DFT results

| Formula | Symmetry | Theory | Shear modulus [GPa] | Young's modulus [GPa] |
|---|---|---|---|---|
| Cu3Pt2Ta2O12 | Pn-3 | r2SCAN+U | 105 | 274 |
| LiCuCdSiSe₄ | I-4, tetragonal | r2SCAN+rVV10 | 21 | 56 |
| Sc2RuGe2 | C2/m | r2SCAN meta-GGA | 60 | 155 |
| Pd₃Te | I4/mmm, tetragonal | r2SCAN meta-GGA | 24 | 61 |
| Zr₅In₇Ga₅Sn₃ | I4/m, tetragonal | r2SCAN meta-GGA | 40 | 104 |
| CuBS₂ | Pna2₁, orthorhombic | r2SCAN meta-GGA | 71 | 178 |
| Z-phase CrTaN | - | r2SCAN meta-GGA | 181 | 443 |
| Ba2NiPtO6 | R-3m | r2SCAN+U | 38 | 103 |
| Zr₃₆Cd₁₅In₃N₁₉ | P3m1, trigonal | r2SCAN meta-GGA | 77 | 194 |
| Hf₂NiAl₃ | R-3m, rhombohedral | r2SCAN meta-GGA | 104 | 251 |
| Sc5Co4Ni4Si2 | I41/a | r2SCAN meta-GGA | 67 | 175 |
| SnH₆C₂P₂O₆ | P31c, trigonal | r2SCAN+rVV10 | 13 | 31 |
| RbBaTa₂Nb₃O₉ | P4mm, tetragonal | r2SCAN meta-GGA | 128 | 318 |
| CuPt-type PtAg | - | DFT (PBEsol) | 66 | 178 |
| K12OS5 | P-62m | r2SCAN+rVV10 | 12 | 31 |
| Y₂NF₃ | I-42d, tetragonal | r2SCAN+rVV10 | 57 | 149 |
| CuMgBe₂AlO₅ | R3m, rhombohedral | r2SCAN meta-GGA | 93 | 238 |
| CaLaMgFeO₆ | Pc, monoclinic | r2SCAN+rVV10 | 87 | 222 |
| HgSc2SnS6 | I41/amd | r2SCAN+rVV10 | 22 | 59 |
| CsTb₅S₈ | C2/m, monoclinic | r2SCAN+rVV10 | 23 | 59 |
| Cu₂WO₄ | C2/c, monoclinic | r2SCAN+U+rVV10 | 36 | 94 |
| Ag₂Al₂Te₃S | C2, monoclinic | r2SCAN+rVV10 | 17 | 46 |
| Rb₂CuTaTe₄ | Fddd, orthorhombic | r2SCAN+rVV10 | 6 | 16 |
| K₆Bi₂O | Amm2, orthorhombic | r2SCAN+rVV10 | 9 | 21 |